At the r2SCAN with the gap of HSE06, with independent particles level, pyrochlore Y$_{2}$Mn$_{2}$O$_{7}$ (gap: HSE06, wavelength: 288, period: 100, width: 30, height: 150) shows an index of refraction of the film at 288 nm of 2.66 and a film k at 288 nm of 1.56.